DFT results

Calculations on Mg3ZrIr4 (space group P4/mmm) with PBEsol yield a bulk resistivity at room temperature of 5 μΩ cm. Calculations on Mo₄Ti₂Nb₃ (space group P-3m1, trigonal) with r2SCAN yield a bulk resistivity at room temperature of 31 μΩ cm. With r2SCAN, we obtain for Ti3Sn (space group Cmcm) a bulk resistivity at room temperature of 90 μΩ cm. Calculations on HfNbCSn (space group P-6m2, hexagonal) (using the VNbCSn cell parameters) with PBEsol yield a bulk resistivity at room temperature of 26 μΩ cm. With r2SCAN, we obtain for SrMgCu (space group P4/nmm) a bulk resistivity at room temperature of 16 μΩ cm. With r2SCAN, we obtain for Al₃Cu₂Ba (space group P6/mmm, hexagonal) a bulk resistivity at room temperature of 17 μΩ cm. Calculations on Mo₃VN₄ (space group P-6m2, hexagonal) with PBEsol yield a bulk resistivity at room temperature of 18 μΩ cm. Calculations on LaIr2B2 (space group Fddd) with r2SCAN yield a bulk resistivity at room temperature of 48 μΩ cm. With PBEsol, we obtain for V2GaN (space group P63/mmc) a bulk resistivity at room temperature of 27 μΩ cm. With PBEsol, we obtain for Ga₃Zn₃Hf (space group R-3m, rhombohedral) a bulk resistivity at room temperature of 20 μΩ cm. With PBEsol, we obtain for AlWNb₆ (space group Cmmm, orthorhombic) a bulk resistivity at room temperature of 28 μΩ cm. With PBEsol, we obtain for AgCu₅ (space group F-43m, cubic) a bulk resistivity at room temperature of 5 μΩ cm. Calculations on NiTaSi (space group F-43m, cubic) (+1% (001) biaxial strain) with r2SCAN (remark: doubtful) yield a bulk resistivity at room temperature of 72 μΩ cm. Calculations on MgNi (space group R-3m) with PBEsol yield a bulk resistivity at room temperature of 17 μΩ cm. With PBEsol, we obtain for Ga₂Co (space group P4/mmm, tetragonal) (-1% (110) biaxial strain) a bulk resistivity at room temperature of 9 μΩ cm. Calculations on V₃TaHf₂N₆ (space group R32, rhombohedral) with PBEsol yield a bulk resistivity at room temperature of 61 μΩ cm.